Simulation summary

- Hf2Sn6PS15 (#8), near configuration: r²SCAN+D3(BJ) (remark: doubtful: it includes the strain energy of another functional's geometry) E(pair) − E(isolated defects) -0.089 eV
- Mg9Te8S (Cm), middle pair: r2SCAN E(pair) − E(isolated defects) -0.108 eV
- Ga12SbTe8Se3 (P31m), middle pair: PBE+D3 (remark: doubtful: it includes the strain energy of another functional's geometry) E(pair) − E(isolated defects) 0.074 eV
- Sn3Si15Ge16Sb2 (Cm), middle pair: PBEsol (remark: doubtful: it includes the strain energy of another functional's geometry) E(pair) − E(isolated defects) -0.014 eV